## MgScIr$_{2}$Ga$_{2}$ intermetallic (P-3m1), (11-20) slab, d$_{slab}$ = 4.3 Å
PET-OMat-S (machine-learned potential) results
surface energy: 1.38 J/m²

## Au13Cu2 (P-1), (110) surface, 7.9 Å film
WC results
remark: doubtful: it includes the strain energy of another functional's geometry
surface energy: 1.51 J/m²

## BaPdO$_{3}$ (barium palladium oxide) (P6$_{3}$mc), (11-20) slab, d$_{slab}$ = 8.5 Å
r2SCAN results
surface energy: 0.83 J/m²

## ZrCrB (P4/nmm), (001) surface, 6.7 Å film
LDA results
surface energy: 1.98 J/m²